First-principles data

## lithium chromium boride LiCr2B6 (space group P6/mmm)
r²SCAN results
G: 201 GPa
elastic modulus (E): 443 GPa

## copper zinc gallium telluride CuZn2GaTe4 (space group I-42m)
HSE results
calculated E_g: 1.77 eV

## magnesium mercury selenide MgHg2Se3 (space group Cc)
r²SCAN+rVV10 results
average volume per atom: 27.9 Å³ per atom

## La2URu2 intermetallic (space group P4/mbm)
r²SCAN results
ρ: 10.29 g/cc
signed distance to the hull of all other phases (positive above): 144 meV atom⁻¹
cohesive energy per atom: 5.42 eV per atom
DOS at E_F: 0.89 per eV per atom

## Ti5N4 (space group I4/m)
r²SCAN results
remark: the magnetic order is undecided
largest atom-resolved magnetic moment: 0.15 μB
magnetisation μ_0M: 0.00 T
magnitude of the spin polarization at the Fermi level: 0.00 %
ferromagnetic stabilization energy relative to the lowest competing magnetic order: -3 meV per magnetic atom

## strontium iron palladium oxide Sr2FePdO6 (space group R-3)
a search for hops corrected in HSE06 (with a learned potential, which alone relaxed some or all structures) results
remark: here with no correction for the supercell's size
V_O hopping barrier E_mig for the easiest percolating pathway at the HSE06 level: 0.94 eV

## palladium tin arsenide Pd4SnAs (space group Pnma)
r²SCAN results
G: 36 GPa
elastic modulus (E): 101 GPa

## Pd6Au3Ga intermetallic (space group P2_1/m), (3 1 -1) facet
r²SCAN results
r2SCAN-calculated energy of nondissociative adsorption of H2S: -0.86 eV